1. O-vacancy defect near the interface of an amorphous Y$_{2}$O$_{3}$ film on amorphous SiO$_{2}$, at a depth of 5.3 Å in amorphous Y$_{2}$O$_{3}$ from interface 1, 3-fold coordinated by Y: HSE06 (remark: one site in one model; shallow levels aren't counted; a lower structure may be missing) stable charge state at the a-Y$_{2}$O$_{3}$ VBM 2 e, stable defect charge for the Fermi level at the bottom of the conduction band of amorphous Y$_{2}$O$_{3}$ 0.00 e